First-principles data

B3LYP-D4/C-PCM with no outer waters run on [ReO3(H3SiO4)(H2O)2] in aqueous solution, distorted octahedral, singlet, ligand bound by 1 O, protonated at O ×3; ligand, in any protonation state: silicate finished: highest harmonic wavenumber = 3820 cm-1
transition-state theory on CCSD(T)//PBE0-D3(BJ) run on gas-phase reaction AlH2(iPr) → AlH + C3H8 (remark: not checked against measurements) finished: log10 of the high-pressure rate constant in s⁻¹ (200 °C) = -13.3, log10 of the high-pressure rate constant in s⁻¹ (300 °C) = -8.8, log10 of the high-pressure rate constant in s⁻¹ (400 °C) = -5.6
one-shot HSE06 on r²SCAN+rVV10 orbitals and geometries run on a free-standing (001) film of 6 cation layers cut from monoclinic (P21/c) Hf0.5Zr0.5O2, Hf and Zr in alternate planes, at -3% biaxial strain, bare (remark: not checked against measurements; the k-mesh can miss a band edge) finished: ionisation energy (face with the higher vacuum level) = 8.41 eV, ionisation energy (face with the lower vacuum level) = 8.30 eV, electron affinity (face with the higher vacuum level) = 3.18 eV, electron affinity (face with the lower vacuum level) = 3.07 eV, calculated band gap (counting any surface states) = 5.23 eV
RPBE//rev-vdW-DF2 run on Ru(cyclo[CCHCHCHCH]) adsorbed on Ru(0001) precovered with 3.9 O per nm², 1.02 nm² cell (remark: the same calculation in rev-vdW-DF2 missed its lab check on clean surfaces) finished: formation energy (against Ru(s), CH4(g) and H2(g)) = 8.22 eV, change in adsorption energy from the clean surface (positive if weaker) = 1.03 eV
HSE06 run on V_O defect in the interface region of a-Hf0.5Zr0.5O2 on a-SiO2, 5.6 Å into the amorphous Hf0.5Zr0.5O2 from interface 1, at a site bonded to 3 Zr (remark: one site in one model) finished: net spin moment (charge state -2) = 0.00 μB, shortest distance across the vacancy, Zr-Zr (charge state -2) = 2.86 Å
r2SCAN run on orthorhombic TiSi2 (No. 70), Zr(Si) defect, with a the shortest axis and c the longest (remark: not checked against measurements) finished: formation energy relative to that of Zr's most stable site (extreme Ti-rich limit, where a native defect costs no energy) = 0.24 eV, formation energy relative to that of Zr's most stable site (extreme Si-rich limit, where a native defect costs no energy) = 5.73 eV, formation energy relative to that of Zr's most stable site (chemical potentials midway between their two extremes) = 2.98 eV
RPBE run on Mo, P(Mo) defect (remark: the same calculation in PBEsol missed its lab check) finished: relaxation volume = -4.5 Å³, slope of the formation energy with tensile biaxial strain in the (110) plane = 77 meV/%, slope of the formation energy with tensile strain under uniaxial stress along [100] = 35 meV/%
rev-vdW-DF2 run on OH(ads) → H(ads) + O(ads) on γ-TiAl(110) (Al-terminated) (remark: this method missed its lab check) finished: activation barrier from the adsorbed reactant = 0.52 eV
HSE06 run on rutile SnO2 (P42/mnm), interstitial W (remark: the guest may have taken a host atom's site; this charge state isn't settled) finished: distance from the W atom to its nearest neighbour, O (charge +6) = 1.77 Å, distance from the W atom to its nearest neighbour, O (charge +5) = 1.78 Å
r²SCAN+rVV10 run on β-Si3N4 (0001) surface with NH2 and NH densities of 6.0 and 6.0 nm⁻², respectively, reaction N-MoCl4* + NH3 + NH3 → N-MoCl3(NH2)* + NH3·HCl (co-reactant's ligand exchange; following N-H* + MoCl5 → N-MoCl4* + HCl; the grafted Mo is bonded to one N of the surface; one surface proton has also moved), 1.50 nm² cell (remark: the saddle may be that of another motion) finished: zero-point correction to the activation barrier (from the adsorbed state) = 0.00 eV, zero-point correction to the transition-state energy (relative to the separated reactants) = 0.18 eV
B3LYP-D4/C-PCM run on fourth transition state in the aqueous cleavage of the Si-N bond of Si(NH2)2(OH)-NHSiH3 (a cluster model of silicon nitride) by acid hydrolysis with H3O⁺, 3 further explicit waters, etchant at 1 mol/L, associative path; at this point: 2 H transfers finished: Si-N distance (bond to the leaving group) = 1.887 Å, magnitude of the imaginary frequency = 1327 cm-1
rev-vdW-DF2 run on cyclo[CCHCHCHCHCH] surface species on tungsten (110) finished: net Bader charge on the adsorbate = -1.16 e, work function change on adsorption (one adsorbate per 1.14 nm²) = -0.59 eV, highest harmonic wavenumber of the adsorbate = 3060 cm-1
binary-encounter-Bethe (BEB) theory on Hartree-Fock orbitals with an ωB97M-V threshold run on gaseous TeCl(OiPr), name: chloro(isopropoxo)tellurium (remark: not checked against measurements) finished: total electron-impact ionization cross section at 70 eV = 16.8 Å², total electron-impact ionization cross section at 100 eV = 16.2 Å², total electron-impact ionization cross section at 200 eV = 12.7 Å², total electron-impact ionization cross section at 500 eV = 7.40 Å², total electron-impact ionization cross section at 1000 eV = 4.47 Å²
rev-vdW-DF2//r²SCAN+rVV10 run on Pt(111) (clean surface), reaction MoO2Cl2 → MoO2Cl* + Cl* at a full inhibitor layer of 3-hexyne (bound by hexyne → C6H9* + ½ H2; 3.0 per nm²), 1.67 nm² cell (remark: not checked against measurements) finished: reaction energy (from the separated reactants to the adsorbed products) = 1.25 eV
r²SCAN-D4/SMD//B3LYP-D4 with no outer waters run on [SnF5(H2O)]⁻ + F⁻ = [SnF6]²⁻ + H2O (aqueous) (remark: the same calculation in ωB97M-V/SMD missed its lab check; the method's mean absolute error on like measurements is 8.8 log units) finished: log10 of the binding constant at 25 °C = 18.4
r²SCAN on r²SCAN+rVV10 geometries run on AlN (10-10) face with all top aluminum sites singly occupied by NH2 and all top nitrogen sites singly occupied by hydrogen finished: electronic dielectric constant (in the middle of a thin slab, along its normal) = 4.1